Q: What does LAK on r2SCAN geometries give for an O atom (bonded to 2 Ga and 2 Zn; 3.83 Å from the defect) at interstitial H (charge -1; as a hydroxyl; nearest metals Zn at 2.2 Å, Ga at 2.5 Å, Zn at 2.5 Å, Zn at 2.7 Å and Ga at 3.0 Å) in amorphous gallium zinc oxide with an atomic Ga:Zn ratio of 1:1 (remark: such values missed their lab check; a learned potential made the glass; metals trap two of the electrons; the sign means little, as η is near 1)?
A: The C_Q(¹⁷O) is -3.22 MHz.

Q: What does HSE give for N_{i} in m-zirconia (M_tot = 1 μ_B at q = +4, M_tot = 0 μ_B at q = +3, metastable state at q = +4) (remark: one charge is never the lowest (negative U); the host itself traps this carrier about as well)?
A: The (4+/3+) thermodynamic transition level above the valence band edge is 0.02 eV and the (4+/3+) thermodynamic transition level below the conduction band edge is 5.27 eV.

Task: estimate the rev-vdW-DF2//r2SCAN+rVV10 result for the reaction OH* + N2H4 → NHNH2* + H2O (surface group's replacement) on hydroxylated m-HfO2(-111) with 2.3 terminal and 2.3 bridging OH per nm² (simulation cell of area 1.31 nm²) (remark: not checked against measurements; the barrier may be largely the molecule's release from another site).
Answer: E_a (from the adsorbed state) 0.87 eV, relative energy of the TS (separated reactants = 0) -0.76 eV, reverse barrier height measured from the adsorbed product state 0.10 eV and maximum rise in energy from any state to a later one on the full reaction and desorption profile 1.43 eV

Q: What does r²SCAN give for platinum diffusion by exchange with a vacancy in rhodium aluminide (RhAl) [Pm-3m, no. 221] (replacing rhodium, with a rhodium-site vacancy as its partner) (remark: not checked against measurements)?
A: The E_b(solute–vacancy), with E_b > 0 for attraction is 0.32 eV.

Q: What does HSE06 ΔSCF on r2SCAN+rVV10 geometries give for a surface Zn atom (bonded to 3 O, and to Cl of the adsorbate; 1.3 Å below the adsorbate-free surface's top heavy atom) beside intact adsorbed AlCl3 on hydroxylated (0001) surface of wurtzite ZnO with 5.6 bridging OH groups per nm² (surface concentration Γ = 0.92 nm⁻²) (remark: its lab check passed, but had no case like this; the slab has an unscreened polarization field; partly dissociated, with a bond stretched by over 18%; the slab's own field lowers the top's lines by roughly 0.2 eV against the substrate's; at best metastable, as a reacted form is lower; a bond of the surface opens)?
A: The Zn 2p3/2 binding energy shift relative to the substrate peak is 0.60 eV.

Task: estimate the r²SCAN result for C bound to a monovacancy in silver (Ag) [Fm-3m, no. 225] (C in 6-fold Ag coordination) (remark: not checked against measurements; a site further from the vacancy may bind it more).
Answer: interstitial C–vacancy binding energy without zero-point correction (positive = attractive) 0.07 eV and vacancy trapping energy of interstitial carbon with zero-point correction (positive when trapping is favorable) 0.06 eV

Q: What does r2SCAN on r2SCAN+rVV10 geometries give for a surface N atom (bonded to N and 2 Si; 0.1 Å below the adsorbate-free surface's top heavy atom; one of 2 alike) beside intact adsorbed O3 on bare β-Si3N4(10-10) (coverage 0.76 per nm²) (remark: a bond of the surface opens; less sure, as electrons probably drifted into a level that the hole pulls down)?
A: The Q_Bader of N (final state, incl. core-hole charge) is -1.23 e.

Q: What does LAK on r2SCAN geometries give for an In atom (bonded to 5 O at 2.09 to 2.20 Å) in a-InGaZnO4 (cooling rate 3 K/ps) (sample 6, generated by quenching, no defect introduced) (remark: such values missed their lab check, which had only other elements; a learned potential made the glass)?
A: The quadrupole coupling constant C_Q of ¹¹⁵In is 292 MHz.

Task: estimate the r²SCAN result for Cr_{Al} in ScAl [Pm-3m, no. 221].
Answer: Bader charge on Cr -0.89 e, Cr site moment, m(Cr) 3.41 Bohr magnetons, trace of the relaxation volume tensor 0.9 Å^3, shortest Cr-Sc interatomic distance 2.93 angstrom and shortest Cr-Al interatomic distance 3.32 angstrom

Task: estimate the LC-ωPBE-D3(BJ)/SMD//B3LYP-D4 result for the aqueous cleavage of the Al-O bond of Al(OH)F(H2O)-OAl(OH)2(H2O) (a cluster model of Al2O3) by water (3 further explicit waters, in pure water, hydrolysis) (remark: this method missed its lab check; the change with temperature is unreliable; the metal has fewer neighbors than in many solids, so may react far more easily than its film; the metal may hold too few waters; ωB97M-V's barriers on metals are below measured ones; forms with a further bridge, which can be much lower, were left out).
Answer: log10 k (Eyring, per bond, k in s⁻¹, 80 °C, pure water) 6.3

Q: What does PBEsol on HSE06 geometries give for a nearest-neighbor Ga_{Al}–H_{i} pair in θ-alumina (charge 0, spin 1/2, on the Al site with 4 O at a mean 1.77 Å, about C1 symmetry, nucleus: Al with 6 O at 1.82 to 2.02 Å, 4.32 Å from the atom with the most spin) (remark: this charge is never the stable one)?
A: The ²⁷Al C_Q is -5.14 MHz and the spin density integrated over the atom's Voronoi cell is 0.006 electrons.

Task: estimate the rev-vdW-DF2 result for an ordered monolayer of the thiol C8H18S (R-SH → RS* + ½ H2, R = octyl) on bare CoSi2(111), ending in a Si-Co-Si trilayer (surface density 3.28 molecules per nm², 2 in each cell) (remark: this kind of calculation missed its lab check).
Answer: monolayer thickness (top atom of the uncoated surface to top atom of the molecules, excluding H) 7.6 angstrom

Task: estimate the HSE06 on r2SCAN+rVV10 geometries result for Hf-doped layered hexagonal Zn0.67Mg0.33O with charge-compensating cation vacancies (Hf on 4.17%, vacancies on 4.17% of cation sites), layers held flat (relaxed lattice parameters and positions (zero stress), one Zn28Mg16Hf2O48 SQS, no configurational averaging) (remark: not checked against measurements).
Answer: energy relative to the wurtzite phase 28.7 meV per formula unit

Task: estimate the rev-vdW-DF2 result for SiH3N(CH3)2 adsorbed on the Si-terminated Mo3Si(110) surface pre-covered by 5.9 I nm⁻² (A = 1.35 nm²).
Answer: C–N bond length in the adsorbate 1.46 angstrom, N–Si bond length in the adsorbate 1.74 angstrom and maximum Si–H bond distance in the adsorbate 1.50 angstrom

Q: What does r2SCAN-D4//ωB97X-D3(BJ) give for the gas-phase dissociative electron attachment e⁻ + SbCl3(thf) → SbCl2(thf)⁻ (as loosely held pieces) + Cl (thf: tetrahydrofuran) (remark: not checked against measurements)?
A: The 0 K thermochemical threshold energy is 1.72 eV.

Task: estimate the r2SCAN+rVV10//rev-vdW-DF2 result for ZrF4(g) + 8 SiH3Cl(g) → ZrSi2(s) + 4 SiCl2(g) + 2 SiF2(g) + 12 H2(g) (remark: this method missed its lab check, putting depositions too far uphill).
Answer: ΔE_el for the reaction 9.13 eV, reaction Gibbs energy at 200 °C with all gaseous species at partial pressures of 1 bar 3.34 eV, reaction Gibbs energy at 300 °C with all gaseous species at partial pressures of 1 bar 2.27 eV and reaction Gibbs energy at 400 °C with all gaseous species at partial pressures of 1 bar 1.19 eV

Q: What does PBEsol on r2SCAN geometries give for Rh_{W} in ditungsten carbide (W2C) [P-31m, no. 162] (remark: not checked against measurements)?
A: The Rh impurity formation energy, referenced to bulk Rh and bulk W is 0.72 eV.

Q: What does r2SCAN+rVV10 on r2SCAN geometries give for brittle cleavage parallel to the (10-10) crystallographic plane of Ni2Al3 [P-3m1, no. 164] (D5₁₃ lattice, split between planes spaced 1.16 Å, with an Al surface layer on one side and a mixed Ni,Al surface layer on the opposite side) (remark: not checked against measurements)?
A: The relaxed work of separation W_sep in the 1×1 surface cell (both surfaces combined) is 4.39 J m-2, the sum of the unrelaxed surface energies of the two cleavage faces (γ_1 + γ_2) is 4.66 J m-2 and the σ_max of the rigid traction–separation curve (estimated at the r²SCAN peak position) is 27.0 GPa.

Task: estimate the r2SCAN-D4/SMD//B3LYP-D4 with no outer waters result for the aqueous conversion of [La(NH2OH)(OH)(H2O)6]²⁺ (square antiprismatic, singlet, ligand bound by 1 amine N, protonated at O on N) to [La(NH2O)(H2O)6]²⁺ (dodecahedral, singlet, ligand bound by 1 O on N and 1 amine N) (balanced by liquid water; ligand, in any protonation state: hydroxylamine) (remark: not checked against measurements).
Answer: standard Gibbs energy difference (products − reactants) at 25 °C -3.3 kJ/mol

Q: What does HSE06 on r2SCAN+rVV10 geometries give for orthorhombic antipolar HfO2 (space group No. 61, Pbca) containing yttrium on 12.5% of its cation sites and charge-balancing oxygen vacancies on 3.12% of its O sites (epitaxially strained to the (001) plane of the polar phase at 0% biaxial strain, in its own lowest-energy orientation, single Hf28Y4O62 SQS) (remark: not checked against measurements)?
A: The ΔE_HOMO relative to the polar Pca2_1 film, aligned at the anions is -0.07 eV and the CBM relative to the polar Pca21 film's CBM, anion-aligned is -0.03 eV.

Task: estimate the r2SCAN+rVV10 result for a polar Pca2_1 Hf0.5Zr0.5O2(001) slab between the O faces of two IrO2(100) electrodes shorted together (8 cation planes thick, ordered alloy, rutile IrO2 strained to fit the film, abrupt single-domain model, polarization counted from cubic fluorite, with 1 O added for each outermost cation at its top interface, polarized toward the top interface, at the interface that the polarization points away from) (remark: not checked against measurements).
Answer: 2D density of Zr(film)···O(electrode) close contacts 5.0 per nm², min. contact length (film Zr to electrode O) 2.24 angstrom, mean contact distance d(Zr_film–O_electrode) 2.43 angstrom, 2D density of Zr(film)···Ir(electrode) close contacts 6.3 per nm², min. contact length (film Zr to electrode Ir) 2.98 angstrom and mean contact distance d(Zr_film–Ir_electrode) 3.36 angstrom

Q: What does LAK on r2SCAN geometries give for an In atom (bonded to 5 O; to 6 O without the defect; 3.38 Å from the defect) at interstitial H (charge -1; as a hydroxyl; nearest metals Ga at 2.5 Å, In at 2.7 Å, Ga at 3.1 Å, In at 3.2 Å and Ga at 3.2 Å) in amorphous indium gallium oxide with an atomic In:Ga ratio of 1:2 (remark: such values missed their lab check, which had only other elements; a learned potential made the glass; the structure isn't a minimum in HSE06; metals trap two of the electrons, and in HSE06 such forms are almost never as stable as charge +1; includes a lasting rearrangement of the glass)?
A: The quadrupole coupling constant C_Q of ¹¹⁵In is 369 MHz.

Q: What does r2SCAN+rVV10 give for polar orthorhombic (Pca21) ZrO2 with uncompensated vacancies on 3.12% of the O sites ((111) film at -2% biaxial strain, Zr32O62 cell, uniform polarization reversal through the tetragonal structure) (remark: this method missed its lab check; real films switch at far lower fields)?
A: The intrinsic switching field from the maximum slope of the energy path, forward is 9.0 MV/cm and the E_c,int from the path's maximum slope, backward direction is 10.1 MV/cm.

Q: What does optB88-vdW//rev-vdW-DF2 give for the reaction Si3H8* → SiH3SiH2SiH2* + H* on Si-terminated MnP-type RhSi(011) (axes b < a < c) precovered with 10.1 F per nm² (1.58 nm² cell) (remark: the same calculation in rev-vdW-DF2 missed its lab check on clean surfaces' barriers; the layer has a lower arrangement that the search missed; the surface itself rearranges; counts from the reactant's rearranged layer; may include a further rebuilding of the surface; a lower path, on which other bonds change too, may exist; the barrier may be too low, as DFT didn't follow the whole path; any barrier to entering the layer is left out; DFT didn't follow the whole path)?
A: The transition-state energy relative to the gas-phase reactant is -0.82 eV.

Q: What does r2SCAN-D4//ωB97X-D3(BJ) give for the gas-phase dissociative ionization e⁻ + MoCl(NCMe)2 → MoCl(NCMe) + MeCN⁺ + 2 e⁻ (NCMe: acetonitrile) (remark: not checked against measurements; a ground state's spin is unsure)?
A: The 0 K thermochemical threshold energy is 13.81 eV.

Task: estimate the r2SCAN ΔSCF on r2SCAN+rVV10 geometries result for a surface Ta atom (bonded to 10 Ta, and to N of the adsorbate; level with the adsorbate-free surface's top heavy atom; one of 3 alike) beside the adsorbed product of the step NH2* → NH* + H* (earlier: NH2 is adsorbed alone) on bare Ta(110) (coverage 0.81 per nm²) (remark: the product may have lower forms).
Answer: Ta 4f7/2 BE (vs. E_F, one-point calibration to experiment) 22.08 eV, Ta 4f7/2 binding energy shift relative to the substrate peak 0.52 eV, initial-state contribution to the substrate-referenced tantalum 4f7/2 binding-energy shift 0.53 eV and Ta 4f7/2 final-state shift vs. the substrate line -0.01 eV

Task: estimate the r2SCAN+rVV10 with HSE06 band edges result for Co on Bi's site in BiSbTe3 [P2/m] (an ordered alloy) (remark: a charge may not be stable; a further charge may be stable; this method missed its lab check).
Answer: q_min (lowest stable charge state) -2 e

Q: What does HSE give for a near-interface V_Ga for Si3N4 on polar-face Al0.25Ga0.75N (d = 5.8 Å from interface 1 on the Al0.25Ga0.75N side, metal-polar Al0.25Ga0.75N (0001) contacting Si3N4, 4×N coordination) (remark: one site in one model; the defect moves or rebonds away from this site; this method missed its lab check)?
A: The isotropic 14N hyperfine splitting constant of the atom bearing the most spin density, in the +4 charge state is 27.7 MHz.

Q: What does r²SCAN give for interstitial O near the interface of amorphous HfO2 on amorphous InGaZn4O7 (4.0 Å into the amorphous InGaZn4O7 from interface 2, bonded to 1 O at charge +2, bonded to 4 Zn at charge -2) (remark: one site in one model; a metastable level in HSE06; the glass itself may hold the carrier; the same calculation in HSE06 missed its lab check)?
A: The 0/-1 trap level above the valence band edge of amorphous InGaZn4O7 is 0.89 eV and the -1/-2 trap level above the valence band edge of amorphous InGaZn4O7 is 0.72 eV.

Q: What does r2SCAN+rVV10 give for the etch step (*Ge)(*GeH)2GeF + HCl(g) → (*GeH)2GeClF + *GeH (HCl breaking the Ge-Ge back bond) on H-terminated Ge(110) (one H per surface Ge atom) (in-plane cell area of 1.36 nm²)?
A: The change in zero-point energy from the adsorbed reactant to the transition state is -0.06 eV, the change in zero-point energy from the separated reactants to the transition state is -0.02 eV, the vibrational zero-point correction to ΔE_ads of the unreacted molecule is 0.04 eV and the ZPE correction to the reaction energy (separated reactants → product) is 0.04 eV.

Q: What does PBEsol on r2SCAN geometries give for Os in solid solution in hafnium carbide (HfC) [Fm-3m, no. 225] (element-rich limits at μ_i = μ_i(pure element) or where a vacancy formation energy reaches zero, other compounds neglected) (remark: the same calculation in r2SCAN missed its lab check)?
A: The equilibrium E_a for C-vacancy-assisted diffusion from the ground-state site, Hf-rich is 5.24 eV and the activation energy for C-vacancy-mediated diffusion at equilibrium under C-rich conditions, referenced to the most stable site is 8.89 eV.

Q: What does r²SCAN give for the recoil ejection of OH from the surface of rearranged form of hydroxylated hexagonal La2O3(0001), with OH (OH with 2 O-La bonds to the surface given a translational kick straight out along the normal, its O starting 0.76 Å under the highest atom, in a 1.20 nm² cell at 0 K) (remark: not checked against measurements)?
A: The frozen-geometry removal energy E_rem of neutral OH is 5.57 eV.